First-principles data

| Crystal | Symmetry | Functional | Result |
|---|---|---|---|
| Ti2NiSi2 | C2/m | DFT (r2SCAN) | imaginary part of the interband dielectric function at 3 eV 13; imaginary part of the interband dielectric function at 5 eV 9.4 |
| SrCu3P2 | C2/m | DFT (r2SCAN) | imaginary part of the interband dielectric function at 0.5 eV 20; imaginary part of the interband dielectric function at 0.75 eV 14; imaginary part of the interband dielectric function at 1 eV 14; imaginary part of the interband dielectric function at 1.25 eV 12; imaginary part of the interband dielectric function at 1.5 eV 13; imaginary part of the interband dielectric function at 2 eV 12 |
| WRu4Ga3 | R-3m | DFT (r2SCAN) | imaginary part of the interband dielectric function at 3 eV 29; imaginary part of the interband dielectric function at 5 eV 8.8 |
| MgPt5Si | P4/mmm | DFT (r2SCAN) | imaginary part of the interband dielectric function at 3 eV 15; imaginary part of the interband dielectric function at 5 eV 6.4 |
| ZrNb5C4 | C2/m | DFT (r2SCAN) | imaginary part of the interband dielectric function at 3 eV 16; imaginary part of the interband dielectric function at 5 eV 12 |
| ordered Pd2Sb0.5P0.5 | Cmc21 | DFT (r2SCAN) | imaginary part of the interband dielectric function at 0.5 eV 62; imaginary part of the interband dielectric function at 0.75 eV 42; imaginary part of the interband dielectric function at 1 eV 35; imaginary part of the interband dielectric function at 1.25 eV 34; imaginary part of the interband dielectric function at 1.5 eV 27; imaginary part of the interband dielectric function at 2 eV 21 |
| MgNi2Ga3 | Cmcm | DFT (r2SCAN) | imaginary part of the interband dielectric function at 0.5 eV 99; imaginary part of the interband dielectric function at 0.75 eV 43; imaginary part of the interband dielectric function at 1 eV 20; imaginary part of the interband dielectric function at 1.25 eV 18; imaginary part of the interband dielectric function at 1.5 eV 17; imaginary part of the interband dielectric function at 2 eV 13 |
| ordered VW2.5Mo2.5 | C2/m | DFT (r2SCAN) | imaginary part of the interband dielectric function at 0.5 eV 32; imaginary part of the interband dielectric function at 0.75 eV 24; imaginary part of the interband dielectric function at 1 eV 33; imaginary part of the interband dielectric function at 1.25 eV 35; imaginary part of the interband dielectric function at 1.5 eV 34; imaginary part of the interband dielectric function at 2 eV 26 |
| Sc2RhGa5 | I4/mmm | DFT (r2SCAN) | imaginary part of the interband dielectric function at 0.5 eV 87; imaginary part of the interband dielectric function at 0.75 eV 61; imaginary part of the interband dielectric function at 1 eV 39; imaginary part of the interband dielectric function at 1.25 eV 28; imaginary part of the interband dielectric function at 1.5 eV 26; imaginary part of the interband dielectric function at 2 eV 23 |
| Ba2AgIn2 | C2/m | DFT (r2SCAN) | imaginary part of the interband dielectric function at 0.5 eV 30; imaginary part of the interband dielectric function at 0.75 eV 29; imaginary part of the interband dielectric function at 1 eV 27; imaginary part of the interband dielectric function at 1.25 eV 27; imaginary part of the interband dielectric function at 1.5 eV 27; imaginary part of the interband dielectric function at 2 eV 20 |
| Ti3Nb3Sb2 | R32 | DFT (r2SCAN) | imaginary part of the interband dielectric function at 0.5 eV 76; imaginary part of the interband dielectric function at 0.75 eV 39; imaginary part of the interband dielectric function at 1 eV 32; imaginary part of the interband dielectric function at 1.25 eV 34; imaginary part of the interband dielectric function at 1.5 eV 31; imaginary part of the interband dielectric function at 2 eV 26 |
| EuAcPd4 | F-43m | DFT (r2SCAN) | imaginary part of the interband dielectric function at 3 eV 15; imaginary part of the interband dielectric function at 5 eV 7.0 |